First-principles data

r2SCAN+U predicts that monoclinic Ba2VO4 (space group P21/c) has a formation energy of -2.96 eV per atom. r2SCAN shifted to the HSE06 gap gives Ba10CuZn4W5O30 (space group C2/m) a refractive index at long wavelengths of 2.04, an electronic permittivity of 4.15, a refractive index at 589 nm of 2.07, a birefringence at long wavelengths of 0.028, a birefringence at 589 nm of 0.034 and a Abbe number of 40. DFT-r2SCAN predicts that CoPdPt (space group Cmcm) has a mean interband ε2 from 800 to 2500 nm of 58. DFT-r2SCAN predicts that tetragonal FeCo5Ga4 (space group P4/mmm) (remark: metallic, and in good metals electrons carry most of the heat) has an electronic thermal conductivity by Wiedemann Franz at 300 K (PBEsol) of 56 W/(m K), a bulk over shear modulus of 1.93, a longitudinal sound speed of 5.92 km/s, a transverse sound speed of 3.27 km/s, a mean sound speed of 3.65 km/s, a Debye temperature of 479 K and a minimum lattice thermal conductivity of 1.4 W/(m K).